First-principles data

With r²SCAN, we obtain for FePd₂Pt in Fmmm, #69 (AFM, alternating (001) planes) (remark: doubtful: it includes the strain energy of another functional's geometry) an energy relative to the ferromagnetic start of 43.77 meV per Fe atom.

Calculations on hexagonal FeGe in P6/mmm (no spin) with WC (remark: doubtful: it includes the strain energy of another functional's geometry) yield an energy relative to the ferromagnetic start of 187.7 meV per Fe atom.

With PBEsol, we obtain for Pb₂FeNbO₆ in Pmm2, #25 (spin polarisation off) an energy relative to the ferromagnetic start of 597.5 meV per Fe atom.

Calculations on BiFeO₃ in R3c, #161 (AFM, alternating (0001) planes) with PBEsol (remark: doubtful) yield an energy relative to the ferromagnetic start of -275.5 meV per Fe atom.

With LDA (VWN), we obtain for D03 Fe₃Ga in Fm3̄m, #225 (spin polarisation off) (remark: doubtful: it includes the strain energy of another functional's geometry) an energy relative to the ferromagnetic start of 186.0 meV per Fe atom.

Calculations on ScBiFe₂O₆ in R3, #146 (AFM, alternating (0001) planes) with r²SCAN+rVV10 (remark: doubtful: it includes the strain energy of another functional's geometry) yield an energy relative to the ferromagnetic start of -305.0 meV per Fe atom.

Calculations on hedenbergite (CaFeSi₂O₆) (spin polarisation off) with PBE (remark: doubtful: it includes the strain energy of another functional's geometry) yield an energy relative to the ferromagnetic start of 1337 meV per Fe atom.

With PBE, we obtain for Fe2TeO6 in P42/mnm (no spin) (remark: doubtful: it includes the strain energy of another functional's geometry) an energy relative to the ferromagnetic start of 202.5 meV per Fe atom.

Calculations on Fe₆GaSb in P6̄m2, #187 (spin polarisation off) with PBEsol (remark: doubtful: it includes the strain energy of another functional's geometry) yield an energy relative to the ferromagnetic start of 258.2 meV per Fe atom.

Calculations on cubic SrFeO₃ (spin polarisation off) with r²SCAN (remark: doubtful: it includes the strain energy of another functional's geometry) yield an energy relative to the ferromagnetic start of 1749 meV per Fe atom.

Calculations on ZrFe₄Al₈ in I4/mmm, #139 (spin polarisation off) with PBEsol yield an energy relative to the ferromagnetic start of 165.5 meV per Fe atom.

With r²SCAN+rVV10, we obtain for HfFe6Ge6 in P6/mmm (no spin) (remark: doubtful: it includes the strain energy of another functional's geometry) an energy relative to the ferromagnetic start of 578.0 meV per Fe atom.

Calculations on ordered LiFeP₀.₅As₀.₅ in P4mm, #99 (AFM, alternating (100) planes) with LAK (remark: doubtful: it includes the strain energy of another functional's geometry) yield an energy relative to the ferromagnetic start of -160.8 meV per Fe atom.

With PBEsol, we obtain for FePd in R3̄m, #166 (spin polarisation off) (remark: doubtful) an energy relative to the ferromagnetic start of 598.8 meV per Fe atom.

Calculations on alpha-FeSO₄ (spin polarisation off) with HSE06 (remark: doubtful: it includes the strain energy of another functional's geometry) yield an energy relative to the ferromagnetic start of 2067 meV per Fe atom.

Calculations on Fe₃GaB in Pm3̄m, #221 (spin polarisation off) with WC (remark: doubtful: it includes the strain energy of another functional's geometry) yield an energy relative to the ferromagnetic start of 147.6 meV per Fe atom.

With WC, we obtain for gamma′-Fe₄C (spin polarisation off) (remark: doubtful: it includes the strain energy of another functional's geometry) an energy relative to the ferromagnetic start of 268.3 meV per Fe atom.

Calculations on CaHfFe4 in P-6m2 (no spin) with PBE (remark: doubtful) yield an energy relative to the ferromagnetic start of 228.8 meV per Fe atom.

Calculations on Fe₃Sn in P6₃/mmc, #194 (AFM, alternating (0001) planes) with PW91 (remark: doubtful: it includes the strain energy of another functional's geometry) yield an energy relative to the ferromagnetic start of 170.8 meV per Fe atom.

Calculations on LaFe₃Si₂ in P6/mmm, #191 (AFM, alternating (0001) planes) with r²SCAN (remark: doubtful: it includes the strain energy of another functional's geometry) yield an energy relative to the ferromagnetic start of -115.9 meV per Fe atom.

With WC, we obtain for FeYAsS in P4/nmm, #129 (spin polarisation off) (remark: doubtful: it includes the strain energy of another functional's geometry) an energy relative to the ferromagnetic start of -197.9 meV per Fe atom.

Calculations on BaLaFe₂O₆ in Fm3̄m, #225 (spin polarisation off) with optB88-vdW (remark: doubtful: it includes the strain energy of another functional's geometry) yield an energy relative to the ferromagnetic start of 893.6 meV per Fe atom.

With LAK, we obtain for wolframite-type FeWO₄ (spin polarisation off) (remark: doubtful: it includes the strain energy of another functional's geometry) an energy relative to the ferromagnetic start of 1328 meV per Fe atom.

With PBEsol, we obtain for Fe₂CO in R3̄m, #166 (spin polarisation off) (remark: doubtful: it includes the strain energy of another functional's geometry) an energy relative to the ferromagnetic start of 273.8 meV per Fe atom.

With r²SCAN, we obtain for Li₂FeTe₂ in P4̄m2, #115 (AFM, alternating (100) planes) (remark: doubtful: it includes the strain energy of another functional's geometry) an energy relative to the ferromagnetic start of -65.62 meV per Fe atom.

With PBE, we obtain for ZnFe₂Se₄ in Fd3̄m, #227 (spin polarisation off) an energy relative to the ferromagnetic start of 55.37 meV per Fe atom.

With LDA, we obtain for C14 ScFe₂ (spin polarisation off) (remark: doubtful: it includes the strain energy of another functional's geometry) an energy relative to the ferromagnetic start of 42.39 meV per Fe atom.

Calculations on ordered FeTa₂S₂.₅Se₂.₅ in Cm, #8 (spin polarisation off) with r²SCAN+rVV10 (remark: doubtful: it includes the strain energy of another functional's geometry) yield an energy relative to the ferromagnetic start of 268.2 meV per Fe atom.

With r²SCAN, we obtain for monoclinic Fe₃Se₄ (AFM, alternating (010) planes) (remark: doubtful: it includes the strain energy of another functional's geometry) an energy relative to the ferromagnetic start of -42.15 meV per Fe atom.

With LAK, we obtain for TlFeO₃ in R3̄c, #167 (AFM, alternating (0001) planes) (remark: doubtful: it includes the strain energy of another functional's geometry) an energy relative to the ferromagnetic start of -453.2 meV per Fe atom.

Calculations on C15 LuFe₂ in Fd3̄m, #227 (spin polarisation off) with PBEsol (remark: doubtful: it includes the strain energy of another functional's geometry) yield an energy relative to the ferromagnetic start of 176.0 meV per Fe atom.

Calculations on h-YFeO₃ in P6₃/mmc, #194 (AFM, alternating (0001) planes) with TPSS (remark: doubtful: it includes the strain energy of another functional's geometry) yield an energy relative to the ferromagnetic start of -3.79 meV per Fe atom.